First-principles data

| Formula | Symmetry | System | Theory | Work function [eV] | experiment |
|---|---|---|---|---|---|
| Sr2Pt2In | C2/c | (11-1) surface | r2SCAN | 2.95 | - |
| tetragonal CaNi$_2$As$_2$ | I4/mmm, No. 139 | (103) surface plane, ISPIN = 1 | PBE | 4.00 | - |
| trigonal Ag$_{11}$Sb | P-3m1, No. 164 | (10-11) surface plane | r2SCAN | 4.23 | - |
| TaCrSi | Pnma | (001) surface | r2SCAN | 4.27 | - |
| CrB-type ScGa | - | (111) surface plane | PBE | 4.00 | - |
| orthorhombic BaSrIrAg | Pmmn, No. 59 | (001) surface plane | PBE | 2.19 | - |
| cubic LiLu$_2$Pd | Fm-3m, No. 225 | (111) surface plane | r2SCAN | 2.63 | - |
| tetragonal LuAsSe | P4/nmm, No. 129 | (001) surface plane | r²SCAN+rVV10 | 5.92 | - |
| cubic NiIn$_2$ | Fm-3m, No. 225 | (110) surface plane, ISPIN = 1 | r²SCAN+rVV10 | 4.45 | - |
| SnMo$_6$S$_8$ Chevrel phase | - | (11-20) surface plane | r2SCAN | 5.34 | - |
| hcp Cd | - | (0001) surface plane | r²SCAN+rVV10 | 3.98 | Cd (hcp, P63/mmc): work function = 4.08 eV |
| fcc Pa | - | (111) surface plane | r2SCAN | 3.29 | - |
| hexagonal AcGaGe | P6/mmm, No. 191 | (20-23) surface plane | r2SCAN | 3.56 | - |
| orthorhombic Nb$_2$Sn$_5$ | F222, No. 22 | (001) surface plane | r²SCAN+rVV10 | 4.39 | - |
| orthorhombic ThP$_2$ | Pnma, No. 62 | (102) surface plane | r²SCAN+rVV10 | 4.50 | - |
| rock-salt ThC | Fm-3m | (100) surface | PBE | 2.88 | - |
| orthorhombic HfZr$_2$ | Cmcm, No. 63 | (310) surface plane | r2SCAN | 3.75 | - |
| CrB-type VB | - | (111) surface plane | r2SCAN | 4.65 | - |
| NaZr2Pt3 | Cmcm | (010) surface | r²SCAN+rVV10 | 2.46 | - |
| orthorhombic SrPa$_2$Ir$_3$ | Cmcm, No. 63 | (010) surface plane | r2SCAN | 2.38 | - |
| cubic PtBe$_2$ | Fd-3m, No. 227 | (211) surface plane | PBE | 4.64 | - |
| tetragonal ZrVGe | I4/mmm, No. 139 | (001) surface plane | r2SCAN | 2.93 | - |
| orthorhombic YAlSi | Cmcm, No. 63 | (001) surface plane | r2SCAN | 3.99 | - |
| trigonal V$_6$C$_2$N | P-31m, No. 162 | (0001) surface plane | r2SCAN | 4.84 | - |
| orthorhombic SrLuPd$_2$Ag | Pmmn, No. 59 | (001) surface plane | r2SCAN | 2.41 | - |
| Ni2P | Fm-3m | (331) surface, no spin | PBE | 4.62 | - |
| trigonal Ta$_2$N$_2$Se | P-3m1, No. 164 | (0001) surface plane | r²SCAN+rVV10 | 4.83 | - |
| rhombohedral BaPt$_3$ | R-3m, No. 166 | (10-14) surface plane | r2SCAN | 2.96 | - |
| orthorhombic La$_2$Ru$_2$Al | Immm, No. 71 | (100) surface plane | r2SCAN | 2.29 | - |
| tetragonal Ba$_2$As | I4/mmm, No. 139 | (101) surface plane | r²SCAN+rVV10 | 2.46 | - |
| C15 SrPt$_2$ | - | (111) surface plane | r2SCAN | 2.67 | - |
| CsCl-type MgPd | Pm-3m, No. 221 | (110) surface plane | r2SCAN | 4.12 | - |